Calculated properties

compound & space group & case & theory & remark & adsorption energy of CO in the RPA [eV] \\
\hline
Sr2RhCu(001) surface & Amm2 & sites: 2 & RPA, on RPBE's structures & - & -1.64 \\
Hf3O & R-3c & (0001) surface & RPA, on RPBE's structures & - & -2.63 \\
Zr2InN(0001) surface & P63/mmc & sites: 2 & RPA, on RPBE's structures & - & -2.34 \\
Zr3N2(01-12) surface & R-3c & - & RPA, on RPBE's structures & - & -1.81 \\
Ag6ZnSn(010) surface & Pmm2 & sites: 2 & RPA, on RPBE's structures & relaxed again to a volume 8% larger than its try's & 0.02 \\
LaRh3Ga2 & P6/mmm & (0001) surface, sites: 2 & RPA, on RPBE's structures & - & -1.58 \\
YNi2Ge2 & I4/mmm & (112) surface, sites: 2 & RPA, on RPBE's structures & - & -1.27 \\
Tm2Ni2Pb & Cmmm & (010) surface & RPA, on RPBE's structures & - & -1.72 \\